Sc4GaC2Sb in P-6m2 was studied in DFT (PBEsol), where its second-order elastic constant C33 equals 190.8 GPa, its second-order elastic constant C44 equals 57.27 GPa, its VRH Poisson's ratio equals 0.235, its polycrystalline P-wave velocity equals 6.238 km/s, its transverse elastic wave velocity in the polycrystal equals 3.670 km/s and its elastic Debye temperature θD equals 470.0 K. Within PET-OMat-S+D3(BJ) (machine-learned potential), ordered W0.5Mo0.5S1.25Te0.75 in P3m1 is found to have an isotropic shear modulus μ (Hill approximation) of 41.39 GPa, a modulus of elasticity (Hill average) of 101.4 GPa, a second-order elastic constant C11 of 191.1 GPa, a second-order elastic constant C12 of 49.15 GPa, a second-order elastic constant C13 of 19.88 GPa and a second-order elastic constant C33 of 69.13 GPa. YIrFeB2 in I-4m2 was studied in MACE-MPA-0 (machine-learned potential), where its second-order elastic constant C44 equals 75.21 GPa, its VRH Poisson's ratio equals 0.196, its polycrystalline P-wave velocity equals 5.100 km/s, its transverse elastic wave velocity in the polycrystal equals 3.136 km/s and its elastic Debye temperature θD equals 433.8 K. Na2AgAuS2 in P-6m2 was studied in DFT (PBEsol) (remark: doubtful: the cell is unstable against strain in DFT), where its second-order elastic constant C11 equals 75.39 GPa, its second-order elastic constant C12 equals 127.9 GPa, its second-order elastic constant C13 equals 18.04 GPa, its second-order elastic constant C33 equals 34.41 GPa and its second-order elastic constant C44 equals 10.98 GPa. C10H14MgN4O8 in P-1 (at 1 GPa) was studied in OFR2, where its calculated min. direct gap equals 3.204 eV. Within optB86b-vdW, Mg3MnO4 in Pmmm is found to have a net magnetic moment μ of 0.00 μB/atom. Within DFT-LDA, a sheet of SnS2 (tin disulfide) (in-plane strain: -1.2%, biaxial) (remark: without LO-TO splitting) is found to have a highest-frequency Γ mode without LO–TO splitting of 369 cm^-1. Within HISS, Cd2FeHgTe4 in Pmm2 is found to have a maximum spin magnetic moment on a single atom of 3.687 μB. Within r2SCAN meta-GGA, TiTaMoCo in Imm2 is found to have a density of states N(E) averaged over approximately EF ± 0.2 eV of 0.837 states/eV per atom, a mean Fermi velocity ⟨vF⟩ of 3.120 10⁵ m/s, a spin polarization near the Fermi level of 25.20 %, an isotropic shear modulus μ (Hill approximation) of 64.53 GPa, a modulus of elasticity (Hill average) of 173.4 GPa and a maximum spin magnetic moment on a single atom of 1.544 μB. CaAg2S2 in P-3m1 was studied in HSE06 hybrid DFT, where its electron effective mass equals 0.21 mₑ. Within DFT (PBEsol), Al3Sc2In2N7 in I4/mmm (+0.75% biaxial strain in the (001) plane) is found to have an electron effective mass of 0.29 mₑ. Within r2SCAN meta-GGA, Y2Hf2Ni3 in R-3m is found to have an enthalpy of formation of -0.33 eV per atom.